DFT results

Crystal, Space group, Case, Method, Remark, Result
Al2Ga3NP4, C2, -, DFT (LDA), doubtful: it includes the strain energy of another functional's geometry, excess enthalpy over a mechanical mixture of I-4 Al5NP4 and I-4 Ga5NP4 -15.99 meV per atom
MgHg2S3, Cmc2_1, -, DFT (LDA), -, ΔH_f -0.66 eV atom⁻¹
Rb2Mo3As3, "P-6m2, no. 187", "potassium at the rubidium position (site 1 of 2), site fraction 1/8", BEEF-vdW, -, density of states within about 0.4 eV of the Fermi energy 0.565 states/eV per atom
Ca4H2F2BrCl3, Fmm2, -, HSE06+D3(BJ), -, computed energy gap 5.52 eV
Cd4HgSTe4(11-20) surface, R3m, t_film = 9.0 Å, DFT-HSE06, -, average distance from each atom to its closest neighbor 2.699 Å; film thickness (nucleus to nucleus) 7.547 Å; shortest interatomic contact 2.478 Å
MgMnHfSe4, Imma, "In substituting for Mn, 1 in 4", r2SCAN+rVV10, doubtful: it includes the strain energy of another functional's geometry, substitutional energy 0.95 eV
CrRh3(11-20) surface, P-6m2, t_film = 6.6 Å, DFT-r2SCAN, "doubtful: the cells may be in different spin or electronic states, so their differences needn't come from the stated change", surface energy per unit area 2.53 J m⁻²
Ba3Ge4(010) surface, Immm, t_film = 7.5 Å, DFT-PBEsol, -, surface energy per unit area 0.82 J m⁻²
Mg5Bi, -, "(10-10)-cut slab, ~8 Å thick ({11-20} of the parent hexagonal lattice), outermost Mg replaced by Al", DFT-r2SCAN, -, electron work function 3.74 eV
Pd2NiAu, P4/mmm, -, DFT-r2SCAN, "doubtful: the average over energy may be far from the value at the Fermi level itself, and can even change the other way", spin polarization ratio near the Fermi energy -62.17 %
SnMoTe4, P-6m2, "neutral Te-on-Sn antisite, 24-atom cell", DFT-r2SCAN, -, density of states within about 0.4 eV of the Fermi energy 0.349 states/eV per atom
AgAl, Pmmn, "neutral Ag vacancy, 32-atom cell", DFT-r2SCAN, -, mean radial shift ⟨Δr⟩ of the defect's first neighbours (negative if inward) -0.048 Å; greatest distance moved by any host atom 0.098 Å
KRuTeO6, P312, "neutral Ru interstitial, 27-atom cell, from the pure elements", r2SCAN+D3(BJ), not the ground state; doubtful: it includes the strain energy of another functional's geometry, formation enthalpy -0.52 eV
CuInSn, -, "(101)-cut slab, ~11 Å slab cut parallel to {111} of the cubic parent structure, with Au occupying the outermost In sites", DFT-HSE06, doubtful, electron work function 4.51 eV
ThOHCl, R-3m, "freestanding sheet, layer count 3", HISS, -, computed energy gap 6.09 eV
Ba2AgAuSb2, P-6m2, -, MVS, -, density of states within about 0.4 eV of the Fermi energy 0.115 states/eV per atom
ScNi2B2C, I4/mmm, "(100) surface, 6.7 Å film", DFT-PBEsol, -, electron work function 4.49 eV
ZrTaAu8, Cmmm, -, DFT-HSE06, -, ΔH_f -0.13 eV atom⁻¹
Cd4HgZnSe6, P3m1, "In incorporated on the Cd sublattice (InCd) (site 3 of 4), site fraction 1/16", DFT-PBEsol, -, computed ε(lowest unoccupied) − ε(highest occupied) 0.000 eV
SrGaSb(010) surface, Pnma, t_film = 9.7 Å, PET-OMAD-S (machine-learned potential), -, surface energy per unit area 0.68 J m⁻²
Y2FeCo3(10-10) surface, P6_3/mmc, t_film = 4.4 Å, HISS, "doubtful: the cells may be in different spin or electronic states, so their differences needn't come from the stated change", net spin moment 1.13 μ_B/atom
TiRuIrAl, F-43m, "(110) surface, 10.7 Å film", DFT-HSE06, doubtful: it includes the strain energy of another functional's geometry, surface energy per unit area 3.09 J m⁻²
BaPdSn, P213, -, SevenNet-l3i5 (machine-learned potential), -, ΔH_f -0.72 eV atom⁻¹
ordered Sn0.4375Ge0.5625, P3m1, "neutral missing Sn atom (VSn) (site 2 of 7), 48-atom supercell, Ge-rich conditions", vdW-DF-C09, doubtful: it includes the strain energy of another functional's geometry, formation enthalpy 1.91 eV
MgGa2SiN4(100) surface, I-42m, t_film = 6.8 Å, N12, doubtful, electron work function 5.64 eV
Zr2ZnSi, Amm2, "neutral missing Zr atom (VZr) (next to 4 Si and 3 Zn), supercell of 28 atoms", HISS, -, density of states within about 0.4 eV of the Fermi energy 0.478 states/eV per atom
VTa3NbC5, R3m, "neutral missing Ta atom (Va_Ta) (site 2 of 3), supercell of 40 atoms", HSE12s, -, density of states within about 0.4 eV of the Fermi energy 0.259 states/eV per atom
BaAl2S2Se2, Cccm, "O incorporated on the S sublattice (OS), site fraction 1/8", DFT-HSE06, -, substitutional energy -1.86 eV
AuCu5Sn6, P-31m, "(11-20) surface, 10.8 Å film", BLYP, -, computed energy gap 0.00 eV
BeCu2Br4, I-42m, -, DFT-PBEsol, -, hole effective mass m_h* harmonically averaged over directions 1.038 mₑ; isotropic shear modulus μ (Hill approximation) 13.49 GPa; Young's modulus (Voigt–Reuss–Hill average) 35.13 GPa; elastic stiffness coefficient c11 40.11 GPa; elastic stiffness coefficient c12 18.86 GPa
PbSnS2, P2_1/c, "freestanding sheet, layer count 2", rVV10, -, energy of cleavage 0.59 J m⁻²
ZrFeCo4, F-43m, "neutral Fe-on-Co antisite, 24-atom cell, from the pure elements", vdW-DF-cx, doubtful: it includes the strain energy of another functional's geometry, formation enthalpy 0.01 eV